| compound | system | theory | remark | number of broken back bonds in the cell |
|---|---|---|---|---|
| initially bare anatase TiO2(101), after replacing 3.4 O per nm² by 2 F each | 1.16 nm² cell | r2SCAN+rVV10 | - | 0.0 |
| bare Al(110) following oxygen adsorption, 13.3 × 10¹⁴ cm⁻² O added | surface unit cell of 0.90 nm² | r2SCAN+rVV10 | a rebuilt layer, which a real surface needn't reach | 44 |
| Si(111), with one H on each top Si atom, after replacing 2.6 H per nm² by F | 1.15 nm² cell | r2SCAN+rVV10 | - | 0.0 |
| initially bare NiAl(110), after adsorbing 26.0 F per nm² | 0.92 nm² cell | r2SCAN+rVV10 | a rebuilt layer, which a real surface needn't reach | 56 |
| initially bare Cu(100), after adsorbing 11.8 Br per nm² | 1.01 nm² cell | r2SCAN+rVV10 | a rebuilt layer, which a real surface needn't reach | 20 |
| hydroxylated α-Al2O3(0001), with 15.3 bridging OH per nm², after adsorbing 5.8 HF per nm² | 1.37 nm² cell | r2SCAN+rVV10 | a rebuilt layer, which a real surface needn't reach | 16 |
| initially adsorbate-free monoclinic ZrO2(-111) after uptake of 1.5 HF per nm² | surface unit cell of 1.33 nm² | r2SCAN+rVV10 | - | 0.0 |
| OH-covered m-HfO2(-111) with 2.3 nm⁻² on-top and 2.3 nm⁻² bridge-bonded OH, after one-for-one Br-for-OH exchange of 3.1 OH nm⁻² | surface unit cell of 1.31 nm² | r2SCAN+rVV10 | - | 0.0 |